Calculated properties

Formula, Symmetry, Case, Theory, Remark, Result
β-Si3N4(0001) surface terminated with 6.0 NH2 and 6.0 NH per nm², -, "band of the bend of NH bonded to two Si (2 modes per cell) at the reacting site after the step N-H* + SiH3(NiPr2) → N-SiH3* + HNiPr2, computational cell 1.5 nm² in area", r2SCAN+rVV10, such values missed their lab check in r2SCAN+rVV10; the product may have lower forms, lowest harmonic frequency in the band 1183 cm-1; ω_harm (highest mode of the band) 1203 cm-1; harmonic vibrational frequency for an electric field normal to the surface 1203 cm-1; harmonic vibrational frequency (E ∥ surface) 1192 cm-1
clean Ge(001)-(2×1) under −3.0% biaxial strain, -, "neutral Si atom on Ge's site, slab model with a 1.20 nm² lateral cell", HSE06-D3(BJ)//r2SCAN+rVV10, r2SCAN+rVV10 missed its lab check, "ΔE(9→top), negative when favorable 0.28 eV; energy change on moving the atom from the ninth to the second layer 0.06 eV; layer-9-to-layer-3 segregation energy, inter-row position, negative values favour segregation 0.04 eV; third-layer segregation energy under a dimer row, referenced to the ninth layer, negative if favourable -0.02 eV; ΔE(9→4) between dimer rows, negative when favorable 0.04 eV; segregation energy from the ninth to the fourth atomic layer (under a dimer row), negative if favourable -0.03 eV"
amorphous InGaZnO4 with a low mass density of 4.75 g cm⁻³, -, "Ga atom (bonded to 4 O; 2.46 Å from the defect) at interstitial H (charge +1; as a hydroxyl; nearest metals Zn at 2.4 Å, Ga at 2.5 Å, Zn at 2.7 Å, Zn at 3.3 Å and Zn at 3.3 Å)", DFT-r2SCAN, such values missed their lab check; a learned potential made the glass; includes a lasting rearrangement of the glass, gallium-71 quadrupolar coupling C_Q 20.4 MHz; electric-field-gradient (EFG) asymmetry η 0.67
amorphous Ga2O3, -, "Ga atom (bonded to 4 O; 2.95 Å from the defect) at interstitial H (charge -1; as a hydroxyl; nearest metals Ga at 2.6 Å, Ga at 2.6 Å, Ga at 2.8 Å, Ga at 2.9 Å and Ga at 3.1 Å)", DFT-r2SCAN, "such values missed their lab check; a learned potential made the glass; metals trap two of the electrons, and in HSE06 such forms are almost never as stable as charge +1; includes a lasting rearrangement of the glass; the sign means little, as η is near 1", gallium-71 quadrupolar coupling C_Q -23.1 MHz; electric-field-gradient (EFG) asymmetry η 0.90
the gas-phase ion-pair formation e⁻ + Ca(OH)2 → Ca(OH)⁺ + OH⁻ + e⁻, -, -, r2SCAN-D4//ωB97X-D3(BJ), not checked against measurements, thermodynamic threshold energy at 0 K 8.29 eV
(212) TB in C11b WSi2, -, -, RPBE, not checked against measurements, σGB (grain boundary energy) 1.839 J/m2
neutral Rb atom interacting with a neutral Sr atom in vacuum, -, "lowest potential curve found, separated-atom asymptote set to zero", scalar-relativistic CCSD(T), not checked against measurements, interatomic potential energy U(r) at r = 1.5 Å 38.34 eV; interatomic potential energy U(r) at r = 1.6 Å 28.23 eV; interatomic potential energy U(r) at r = 1.8 Å 15.80 eV; interatomic potential energy U(r) at r = 2 Å 9.142 eV; interatomic potential energy U(r) at r = 2.2 Å 5.592 eV; interatomic potential energy U(r) at r = 2.4 Å 3.666 eV
a-In–Ga–Zn–O with cation ratio In:Ga:Zn = 2:1:2, -, "Zn atom (bonded to 4 O; to 5 O without the defect; 2.23 Å from the defect) at an O vacancy (charge 0; the missing O was bonded to 2 In and 2 Zn; nearest metals Zn at 1.8 Å, In at 1.9 Å, Zn at 2.2 Å, In at 2.5 Å and In at 2.9 Å)", LAK on r2SCAN geometries, such values missed their lab check; a learned potential made the glass; it may ionize in a larger cell, C_Q(⁶⁷Zn) 21.0 MHz
hydrogenated amorphous silicon carbonitride (SiCN:H) with 39% H (modelled as Si36N22C28H54), -, "reaction Si-N + H2O → Si-OH + H-N of one molecule with one Si-N bond, at one 1.75 Å bond picked for a low transition state, with the attacked Si bonded to 1 H and 3 N, and the leaving N to 3 Si at angles of 113° and 122° to the bond", rev-vdW-DF2 on r2SCAN+rVV10 geometries, not checked against measurements; the glass is a bond-switching model, E(pre-reaction complex) − E(empty glass) − E(free molecule) -0.34 eV
alpha-quartz SiO2, "P3_221, #154", "Ge_{Si}–F_{O} center, charge 0, spin 1/2, about C1 symmetry, nucleus: O with 2 Si at 1.61 to 1.62 Å, 2.8 Å from the atom with the most spin", DD-PBE0 on HSE06 geometries, -, isotropic ¹⁷O hyperfine constant A_iso -65.0 MHz; anisotropic ¹⁷O hyperfine coupling constant b (A∥ = a + 2b) -8.43 MHz; electric quadrupole interaction constant eQV_zz/h of O-17 -5.58 MHz; N↑ − N↓ in the atom's Voronoi cell 0.078 electrons
gas-phase dissociative electron attachment e⁻ + Rh(MeCp)(CO) → Rh(MeCp)⁻ + CO, -, -, ωB97M-V//ωB97X-D3(BJ), not checked against measurements; a ground state's spin is unsure, thermodynamic threshold energy at 0 K 1.28 eV
Si/Ti-terminated Ti5Si3(0001) with adsorbed HCN, -, -, detailed balance with unit sticking on r2SCAN+rVV10//rev-vdW-DF2, "the same calculation in rev-vdW-DF2 missed its lab check on binding energies; run without spin, with rev-vdW-DF2's change with spin added; the program warned about an electronic state", log10(kd/s⁻¹) for desorption at 200 °C -29.2; log10(kd/s⁻¹) for desorption at 300 °C -21.1; log10(kd/s⁻¹) for desorption at 400 °C -15.4